DFT results

* TaGe (P4/nmm), (001) surface: the study of adsorption in HSE06+D4 (starting from r²SCAN's structures) E_ads(H) from HSE06+D4 0.02 eV, E_ads(Cl) from HSE06+D4 -0.45 eV, HSE06-D4 adsorption energy of H relative to that of Cl 0.47 eV
* Mo2AuN(0001) (R-3m): the study of adsorption in HSE06+D4 (starting from r²SCAN's structures) E_ads(H) from HSE06+D4 0.24 eV
* ordered Mg0.75Cd0.25O(021) (Cmmm): the study of adsorption in HSE06+D4 (starting from r²SCAN's structures) E_ads(H) from HSE06+D4 0.69 eV
* Na3VSe4(101) (P-421c), slab: large: the study of adsorption in HSE06+D4 (starting from r²SCAN+rVV10's structures) E_ads(H) from HSE06+D4 -0.03 eV
* Hf2In2C (R-3m), (0001) surface: the study of adsorption in HSE06+D4 (starting from r²SCAN's structures) E_ads(H) from HSE06+D4 0.21 eV
* Ni3O4(201) (Cmmm): the study of adsorption in HSE06+D4 (starting from r²SCAN's structures) E_ads(H) from HSE06+D4 -2.15 eV
* ZnGa2GeP4(102) (I-42m), slab: large: the study of adsorption in HSE06+D4 (starting from r²SCAN's structures) E_ads(H) from HSE06+D4 -0.43 eV
* Zr7WN8(100) (Fm-3m): the study of adsorption in HSE06+D4 (starting from r²SCAN's structures) E_ads(H) from HSE06+D4 -1.05 eV
* ordered Mg0.8Cd0.2O(001) (I4/m): the study of adsorption in HSE06+D4 (starting from r²SCAN's structures) E_ads(H) from HSE06+D4 0.75 eV
* Cu5Ge(001) (C2/m): the study of adsorption in HSE06+D4 (starting from r²SCAN's structures) E_ads(H) from HSE06+D4 0.23 eV, ΔE_ads(CO) at the HSE06-D4 level -0.48 eV, E_ads(H) − E_ads(CO) (HSE06+D4) 0.70 eV
* Ti3Al7(510) (C2/m): the study of adsorption in HSE06+D4 (starting from r²SCAN's structures) E_ads(H) from HSE06+D4 -1.01 eV, E_ads(N) from HSE06+D4 -2.31 eV, HSE06-D4 adsorption energy of H relative to that of N 1.30 eV
* Rb2VSe3(11-1) (C2/m), slab: large: the study of adsorption in HSE06+D4 (starting from r²SCAN's structures) E_ads(H) from HSE06+D4 0.03 eV
* CuInGeS4(110) (I-4): the study of adsorption in HSE06+D4 (starting from r²SCAN+rVV10's structures) E_ads(H) from HSE06+D4 0.12 eV
* NiCuAl3(105) (I4mm): the study of adsorption in HSE06+D4 (starting from r²SCAN's structures) (remark: on one of two sides that nearly tie) E_ads(H) from HSE06+D4 -0.27 eV
* Co3CuGa4(110) (Im-3m): the study of adsorption in HSE06+D4 (starting from r²SCAN+rVV10's structures) E_ads(H) from HSE06+D4 0.01 eV
* Al3IrS6(010) (Cc), slab: large: the study of adsorption in HSE06+D4 (starting from r²SCAN+rVV10's structures) E_ads(H) from HSE06+D4 0.07 eV
* Pt2In3(01-11) (P-3m1): the study of adsorption in HSE06+D4 (starting from r²SCAN's structures) E_ads(H) from HSE06+D4 -0.06 eV, E_ads(S) from HSE06+D4 -0.58 eV, HSE06-D4 adsorption energy of H relative to that of S 0.52 eV
* ScNiAs (F-43m), (110) surface: the study of adsorption in HSE06+D4 (starting from r²SCAN's structures) E_ads(H) from HSE06+D4 -1.29 eV
* Zr3Bi (Cmcm), (010) surface: the study of adsorption in HSE06+D4 (starting from r²SCAN's structures) E_ads(H) from HSE06+D4 -0.30 eV
* 2H-silicon carbide(10-10) (P63mc): the study of adsorption in HSE06+D4 (starting from r²SCAN's structures) E_ads(H) from HSE06+D4 -1.01 eV
* Na2Ca2SiTe (R-3m), (01-12) surface, slab: large: the study of adsorption in HSE06+D4 (starting from r²SCAN+rVV10's structures) (remark: at this coverage) E_ads(H) from HSE06+D4 0.35 eV
* ScTi5C4N2 (P-3m1), (10-14) surface: the study of adsorption in HSE06+D4 (starting from r²SCAN's structures) E_ads(H) from HSE06+D4 -0.60 eV, E_ads(Cl) from HSE06+D4 -1.60 eV, HSE06-D4 adsorption energy of H relative to that of Cl 1.00 eV
* La4PdO7(20-1) (C2/m): the study of adsorption in HSE06+D4 (starting from r²SCAN's structures) E_ads(H) from HSE06+D4 -0.45 eV
* HfGe(310) (P21/m): the study of adsorption in HSE06+D4 (starting from r²SCAN's structures) E_ads(H) from HSE06+D4 -0.32 eV, E_ads(N) from HSE06+D4 -0.89 eV, HSE06-D4 adsorption energy of H relative to that of N 0.57 eV
* Sc3IrS6(100) (Fdd2), slab: large: the study of adsorption in HSE06+D4 (starting from r²SCAN+rVV10's structures) E_ads(H) from HSE06+D4 0.01 eV
* Rb2CuAs(110) (Cmcm), slab: large: the study of adsorption in HSE06+D4 (starting from r²SCAN+rVV10's structures) (remark: at this coverage) E_ads(H) from HSE06+D4 0.36 eV
* PdCu47Ge6(001) (P1): the study of adsorption in HSE06+D4 (starting from r²SCAN's structures) (remark: on one of two sides that nearly tie) E_ads(H) from HSE06+D4 0.25 eV, E_ads(H) − E_ads(CO) (HSE06+D4) 1.00 eV
* ilmenite-type zinc metagermanate(0001): the study of adsorption in HSE06+D4 (starting from r²SCAN's structures) (remark: at this coverage) E_ads(H) from HSE06+D4 1.33 eV
* NiCuZn2 (P4/mmm), (111) surface: the study of adsorption in HSE06+D4 (starting from r²SCAN's structures) E_ads(H) from HSE06+D4 -0.51 eV, ΔE_ads(CH3) at the HSE06-D4 level 0.66 eV, E_ads(H) − E_ads(CH3) (HSE06+D4) -1.17 eV
* Hf7Ge8(001) (P21): the study of adsorption in HSE06+D4 (starting from r²SCAN's structures) E_ads(H) from HSE06+D4 -0.58 eV, E_ads(N) from HSE06+D4 -1.24 eV, HSE06-D4 adsorption energy of H relative to that of N 0.66 eV
* TaRu3 (P-6m2), (0001) surface: the study of adsorption in HSE06+D4 (starting from r²SCAN's structures) E_ads(H) from HSE06+D4 -1.08 eV, ΔE_ads(CO) at the HSE06-D4 level -2.38 eV, E_ads(H) − E_ads(CO) (HSE06+D4) 1.30 eV
* HfTiF6 (Fm-3m), (100) surface, slab: large: the study of adsorption in HSE06+D4 (starting from r²SCAN's structures) E_ads(H) from HSE06+D4 0.22 eV